Computed values

Ni3Sc2Si5 (Ibam) by r²SCAN -> average volume per atom 13.9 Å³ per atom
Cu4KAs2 (R-3m) by r²SCAN -> imaginary part of the interband dielectric function at 0.5 eV 12, imaginary part of the interband dielectric function at 0.75 eV 10, imaginary part of the interband dielectric function at 1 eV 5.3, imaginary part of the interband dielectric function at 1.25 eV 3.0, imaginary part of the interband dielectric function at 1.5 eV 2.1, imaginary part of the interband dielectric function at 2 eV 8.0
Pd2Ni2La3Ge4 (Immm) by r²SCAN -> average interband ε₂ between 800 and 2500 nm 30
K3NpO4(OH)2·2H2O (P2_1/c), 237Np Mössbauer parameters by r²SCAN -> δ(Np) relative to NpAl2 -77 mm/s, nuclear quadrupole coupling constant of neptunium -126.70 mm/s, principal EFG component Vzz at the Np site -64.8 ×10²¹ V/m², electric field gradient asymmetry η at the neptunium nucleus 0.61
Rh2MgK2O6 (R-3) by r²SCAN -> enthalpy of formation -1.51 eV atom⁻¹
Ag2SbS3 (Imm2) by r²SCAN+rVV10 -> avg. Bader vol. (Ag) 20.9 Å3, avg. Bader vol. (Sb) 21.0 Å3, avg. Bader vol. (S) 24.8 Å3
Rh2Hf2La (I4/mmm) by r²SCAN -> average interband ε₂ between 800 and 2500 nm 29
AuPdIrLa2 (P4/nmm) by r²SCAN -> imaginary part of the interband dielectric function at 3 eV 15, imaginary part of the interband dielectric function at 5 eV 7.2